Computed values

Task: estimate the SCAN result for LaZn2Ge2 in #12.
Answer: calculated electronic band gap 0.00 eV

Task: estimate the evGW0@r2SCAN result for InGaAl2P4 in #111.
Answer: calculated electronic band gap 2.31 eV

Task: estimate the DFT-HSE06 result for SrPbSSe in P4/mmm.
Answer: calculated electronic band gap 1.42 eV

Q: What does DFT-PBEsol give for TiNbCu6 in #123?
A: The calculated electronic band gap is 0.00 eV.

Task: estimate the optB88-vdW result for PtCu2 in #12.
Answer: calculated electronic band gap 0.00 eV

Task: estimate the DFT-HSE06 result for Ti6PtSn in #200.
Answer: calculated electronic band gap 0.00 eV

Q: What does DFT-HSE06 give for Cu7Si in #225 (-0.5% uniaxial deformation along [110])?
A: The calculated electronic band gap is 0.00 eV.

Q: What does DFT-r2SCAN give for Mg2ZrAu4Ge in #123?
A: The calculated electronic band gap is 0.00 eV.

Task: estimate the DSH result for B2PAs in #115 (-2.4% uniaxial deformation along [100]).
Answer: calculated electronic band gap 1.51 eV

Q: What does DFT-PBEsol give for Hf2Ru3Ni in #166?
A: The calculated electronic band gap is 0.00 eV.

Q: What does GW (G₀W₀@r2SCAN) give for BaScLiSSe2 in Cmcm (+2% biaxial strain in the (100) plane, other dimensions held)?
A: The calculated electronic band gap is 2.67 eV.

Task: estimate the DFT-HSE06 result for MgInAlTe4 in I-4 (-2% uniaxial strain along [100]).
Answer: calculated electronic band gap 2.16 eV

Q: What does MS0 give for Ta2V in #129?
A: The calculated electronic band gap is 0.00 eV.

Task: estimate the DFT-r2SCAN result for BaSr3Cl4Br4 in #107.
Answer: calculated electronic band gap 4.86 eV

Task: estimate the r2SCAN0 result for chalcopyrite CuGaSe2 in #122 (under 1 GPa).
Answer: calculated electronic band gap 2.29 eV
When CuGaSe2 (chalcopyrite, I-42d) at ambient pressure is measured, the band gap is 1.7 eV (298 K).

Task: estimate the revTPSS result for LuGa2N3 in #44.
Answer: calculated electronic band gap 1.56 eV

Task: estimate the HISS result for NaZr2AsTe2 in #166.
Answer: calculated electronic band gap 0.00 eV

Q: What does BEEF-vdW give for ordered Sr0.25Ca0.75S in #123 (uniaxial ε_[110] = +1.5%, ε⊥ = 0)?
A: The calculated electronic band gap is 2.65 eV.

Task: estimate the DFT-HSE06 result for MgCd2Zn4O7 in #8.
Answer: calculated electronic band gap 2.22 eV

Task: estimate the SCAN+rVV10 result for YAl3O6 in #146 (uniaxial ε_[0001] = +2.25%, ε⊥ = 0).
Answer: calculated electronic band gap 5.85 eV

Q: What does r2SCAN+D3(BJ) give for NaTaOCl4 in #5 (-1.6% (100) biaxial strain)?
A: The calculated electronic band gap is 3.18 eV.

Q: What does DFT-HSE06 give for Cu2InBS4 in I-4?
A: The calculated electronic band gap is 2.46 eV.

Task: estimate the r2SCAN+rVV10+SOC result for PbSnSeS in #25 (+1% (100) biaxial strain).
Answer: calculated electronic band gap 0.00 eV

Q: What does AM05 give for Lu4SiGe3O14 in #166?
A: The calculated electronic band gap is 3.67 eV.